{"compound": "hcp Cd(10-10) surface", "space_group": "No. 194", "system": "film 7.6 angstroms in thickness", "method": "PBEsol", "mean density of states in a window of roughly ±0.4 eV centred on EF [states/eV per atom]": 0.370}